Calculated properties

We ran HSE06 on r2SCAN+rVV10 geometries on zb-GaN:Ca,Zr with Ca on 25% and Zr on 25% of cation sites (cell and ions relaxed to zero stress, single Ga24Ca12Zr12N48 SQS cell) (remark: not checked against measurements) and found that its ΔE relative to wurtzite is 112.8 meV per formula unit.

We ran PBEsol on layered hexagonal (held flat) AlN with Ca on 8.33% of the cation sites and Ge on 8.33% of the cation sites (stress-free, one quasi-random Al40Ca4Ge4N48 cell) (remark: not checked against measurements) and found that its ΔE relative to wurtzite is 209.1 meV per formula unit.